Calculated properties

| compound | system | functional | closest bonding distance of adsorbate N to surface Ir [angstrom] |
|---|---|---|---|
| MeNH2 adsorbed on Ir(111), with a quarter layer of O in fcc hollows (2×2) | adsorbed as the whole molecule, 0.98 per square nanometre | rev-vdW-DF2 | 2.16 |